Ag6AsPSe8 (Pm) | evGW0@r²SCAN | calculated VBM–CBM gap 1.0 eV
AuKS3(001) slab (C2/c), 13.8 Å film | GGA-PBEsol | calculated VBM–CBM gap 1.7 eV
AlGaN2(010) slab (Cm), 6.3 Å film | GGA-PBEsol | calculated VBM–CBM gap 2.3 eV
Ga3ZnY (I4mm) | GGA-PBEsol | calculated VBM–CBM gap 0.0 eV
Zr2Zn3 (Cmcm), (001) surface, 6.3 Å film | HSE | calculated VBM–CBM gap 0.0 eV
SnInAu2Ba(100) slab (I-4m2), 4.6 Å film | HSEsol | calculated VBM–CBM gap 0.0 eV
In3Sc6CdMg2 (C2/m) | HSE | calculated VBM–CBM gap 0.0 eV
CuNi2Hf(100) slab (I4/mmm), 7.5 Å film | HISS+SOC | calculated VBM–CBM gap 0.0 eV